FrNbO3 (space group P-1) by r²SCAN -> average Fr Bader charge 0.90 e, average Nb Bader charge 2.79 e, average O Bader charge -1.23 e
B4BaRh4 (space group P42/n) by r²SCAN -> average Ba Bader charge 1.27 e, average Rh Bader charge -0.29 e, average B Bader charge -0.03 e
BaCa3Al8 (space group R3m) by r²SCAN -> average Ba Bader charge 0.89 e, average Ca Bader charge 1.28 e, average Al Bader charge -0.59 e
Ir4Si3Sn (space group Pm) by r²SCAN -> average Ir Bader charge -1.20 e, average Sn Bader charge 0.89 e, average Si Bader charge 1.30 e
K4AsBr (space group I41/amd) by r2SCAN+rVV10 -> average K Bader charge 0.74 e, average As Bader charge -2.06 e, average Br Bader charge -0.90 e
Hf3NSc (space group Pmn21) by r²SCAN -> average Sc Bader charge 1.34 e, average Hf Bader charge 0.23 e, average N Bader charge -2.03 e
Ti6CrGa5 (space group Immm) by r²SCAN -> average Ti Bader charge 0.97 e, average Cr Bader charge -0.45 e, average Ga Bader charge -1.08 e
TaFe3 (space group Fm-3m) by r²SCAN -> average Ta Bader charge 0.92 e, average Fe Bader charge -0.31 e
CsGeRbS2Se (space group C2/m) by r2SCAN+rVV10 -> average Cs Bader charge 0.81 e, average Rb Bader charge 0.83 e, average Ge Bader charge 1.31 e, average Se Bader charge -0.96 e, average S Bader charge -0.99 e
PdPt2Sr8 (space group C2/m) by r²SCAN -> average Sr Bader charge 0.96 e, average Pd Bader charge -2.49 e, average Pt Bader charge -2.62 e
Ca2RuOsO6 (space group P21/m) by r²SCAN -> average Ca Bader charge 1.60 e, average Ru Bader charge 1.66 e, average Os Bader charge 2.16 e, average O Bader charge -1.17 e
BrCaPYb (space group R3m) by r2SCAN+rVV10 -> average Ca Bader charge 1.44 e, average Yb Bader charge 1.45 e, average P Bader charge -2.00 e, average Br Bader charge -0.89 e